First-principles data

- calcium thorium plutonium nitride Ca₄Th₃PuN₈ in R3̄m, rhombohedral: DFT (r2SCAN) mean electron effective mass 10.00 m_e
- ClLaSe in Pnma, orthorhombic: r2SCAN+rVV10 mean electron effective mass 0.66 m_e
- Ge₃Li₂MnO₈ in R3̄m, rhombohedral: r2SCAN+U mean electron effective mass 0.41 m_e
- sodium silver cadmium bromide Na₃Ag₃CdBr₈ in R3̄m, rhombohedral: r2SCAN+rVV10 mean electron effective mass 0.32 m_e
- F₅Ge₄O₂₉Y₁₄ in P1, triclinic: DFT (r2SCAN) mean electron effective mass 6.20 m_e
- B₂Br₈KRb in R3̄, rhombohedral: r2SCAN+rVV10 mean electron effective mass 1.50 m_e
- C₁₂H₁₄Cl₄N₄O₂Pt in P1̄, triclinic: r2SCAN+rVV10 mean electron effective mass 4.40 m_e
- lead vanadium chloride Pb₂VCl₆ in R3̄, rhombohedral: r2SCAN+U+rVV10 mean electron effective mass 0.56 m_e
- Br₆CsHTc in P1̄, triclinic: r2SCAN+rVV10 mean electron effective mass 12.00 m_e
- B₃O₉RbZn₄ in P2/c, monoclinic: DFT (r2SCAN) mean electron effective mass 0.48 m_e
- Co5(TeO3)4Cl2 in C2/c: r2SCAN+U+rVV10 mean electron effective mass 14.00 m_e
- C₁₀H₂₄Br₆Ga₂P₂ in P1̄, triclinic: r2SCAN+rVV10 mean electron effective mass 1.50 m_e